First-principles data

Task: estimate the r²SCAN result for Sr2ZnGe2OS6 (space group P-421m).
Answer: VRH shear modulus G 25.50 GPa, polycrystalline Young's modulus (Hill) 65.28 GPa, elastic modulus C11 88.88 GPa, elastic modulus C12 38.01 GPa, elastic modulus C13 26.52 GPa and elastic modulus C33 86.38 GPa

Task: estimate the PET-OMat-S (machine-learned potential) result for SnPtY (space group P-62m).
Answer: VRH shear modulus G 51.90 GPa, polycrystalline Young's modulus (Hill) 133.8 GPa, elastic modulus C11 175.8 GPa, elastic modulus C12 66.99 GPa, elastic modulus C13 80.41 GPa and elastic modulus C33 145.2 GPa

Q: What does Stillinger-Weber (force field) give for Zn4Cd2STe5 (space group Cm)?
A: The VRH shear modulus G is 23.25 GPa, the polycrystalline Young's modulus (Hill) is 60.96 GPa, the Poisson's ratio νH in the Hill approximation is 0.311, the longitudinal wave speed cL in a polycrystal is 3.892 km s⁻¹, the isotropic aggregate VS is 2.039 km s⁻¹ and the θD^el is 222.0 K.

Q: What does MACE-MPA-0 (machine-learned potential) give for Sn4MnSe5 (space group I4)?
A: The VRH shear modulus G is 15.37 GPa, the polycrystalline Young's modulus (Hill) is 41.05 GPa, the elastic modulus C11 is 83.63 GPa, the elastic modulus C12 is 23.08 GPa, the elastic modulus C13 is 19.44 GPa and the elastic modulus C33 is 84.00 GPa.

Task: estimate the SevenNet-0 (machine-learned potential) result for Hf9MgCa2N3 (space group P-3m1).
Answer: VRH shear modulus G 68.33 GPa, polycrystalline Young's modulus (Hill) 178.8 GPa, max. Γ phonon freq. (computed cell) 563.9 1/cm, ΔH_mix relative to MgHf3N (Pm-3m) and CaHf3N (Pm-3m) 8.463 meV per atom, Poisson's ratio νH in the Hill approximation 0.308 and longitudinal wave speed cL in a polycrystal 4.934 km s⁻¹

Task: estimate the PET-MAD-S 1.6 (machine-learned potential) result for AlCuPd2 (space group I4/mmm).
Answer: VRH shear modulus G 41.63 GPa, polycrystalline Young's modulus (Hill) 114.0 GPa, elastic modulus C11 212.6 GPa, elastic modulus C12 87.24 GPa, elastic modulus C13 140.8 GPa and elastic modulus C33 150.0 GPa

Task: estimate the PET-OMAD-S (machine-learned potential) result for Y3CuZnAg (space group I4/mmm).
Answer: VRH shear modulus G 29.70 GPa, polycrystalline Young's modulus (Hill) 77.79 GPa, max. Γ phonon freq. (computed cell) 161.3 1/cm, ΔH_mix relative to Y3CuZn2 (P4/mmm) and Y3CuAg2 (P4/mmm) 0.983 meV per atom, Poisson's ratio νH in the Hill approximation 0.309 and longitudinal wave speed cL in a polycrystal 4.089 km s⁻¹

Task: estimate the GGA-PBEsol result for AlScY2N4 (space group I-4).
Answer: VRH shear modulus G 36.48 GPa, polycrystalline Young's modulus (Hill) 100.7 GPa, elastic modulus C11 174.2 GPa and elastic modulus C12 126.6 GPa

Q: What does GGA-PBEsol give for ReRb2Br6 (space group Fm-3m) (remark: not the ground state)?
A: The VRH shear modulus G is 7.02 GPa, the polycrystalline Young's modulus (Hill) is 17.88 GPa, the elastic modulus C11 is 20.00 GPa, the elastic modulus C12 is 9.79 GPa, the elastic modulus C44 is 8.69 GPa and the maximum site-projected spin moment is 2.298 μB.

Q: What does MACE-MPA-0 (machine-learned potential) give for GaIn2As2Sb (space group I-4m2)?
A: The VRH shear modulus G is 21.00 GPa, the polycrystalline Young's modulus (Hill) is 55.08 GPa, the elastic modulus C11 is 79.85 GPa, the elastic modulus C12 is 23.40 GPa, the elastic modulus C13 is 41.14 GPa and the elastic modulus C33 is 66.81 GPa.

Q: What does r²SCAN give for AgScCs2F6 (space group Fm-3m)?
A: The VRH shear modulus G is 15.44 GPa, the polycrystalline Young's modulus (Hill) is 42.00 GPa, the Poisson's ratio νH in the Hill approximation is 0.360, the longitudinal wave speed cL in a polycrystal is 3.803 km s⁻¹, the isotropic aggregate VS is 1.777 km s⁻¹ and the θD^el is 226.9 K.

Q: What does EAM (force field) give for WCu5PtNi (space group I4mm) (remark: doubtful: it relaxed to a cell whose proportions differ from the given one's by over 8%)?
A: The VRH shear modulus G is 31.54 GPa, the polycrystalline Young's modulus (Hill) is 85.90 GPa, the max. Γ phonon freq. (computed cell) is 271.9 1/cm, the ΔH_mix relative to WPt6Ni (P4/mmm) and WCu6Ni (P4/mmm) is -54.91 meV per atom, the Poisson's ratio νH in the Hill approximation is 0.362 and the longitudinal wave speed cL in a polycrystal is 3.404 km s⁻¹.